First-principles data

C7H9ClN4O (P-1) | r2SCAN+rVV10 | mean electron mass 8.80 electron masses